First-principles data

r²SCAN run on NbAl3 (I4/mmm), interstitial B, most stable site, B next to 4 Al and 2 Nb finished: shortest B-Al distance = 2.03 Å, shortest B-Nb distance = 2.09 Å, distance of B from the nearest ideal Nb site = 1.92 Å